At the RPBE//rev-vdW-DF2 level, CH₂CH* + O* -> CH₂C* + OH* on Mo (321) (remark: not checked against measurements) shows an energy change of the surface reaction, each species adsorbed on its own of 0.10 eV.
At the rev-vdW-DF2 level, the reaction PFO* → PF* + O* on Ru(0001) (remark: not checked against measurements) shows an energy change of the surface reaction, each species adsorbed on its own of -0.67 eV.